Crystal  Symmetry  System  Functional  Result
Ca3Cu4Ga4  I-43m  (001) facet, 11.1-Å-thick slab  DFT-HSE06  calculated band gap E_g 0.00 eV
AgFe11Ge4  P-43m  -  DFT-PBEsol  density of states within about 0.4 eV of the Fermi energy 0.831 states/eV per atom; spin polarisation of the electronic states near the Fermi level -6.49 %; largest on-site spin moment 2.547 μB
MoNb4Ta3  Im-3m  -  DFT-PBEsol  enthalpy of formation -0.02 eV per atom
ordered Cs0.5K0.5TlSe2  I422  -  DFT-r2SCAN  transverse elastic wave velocity in the polycrystal 1.391 km s⁻¹; θ_D^el 144.3 K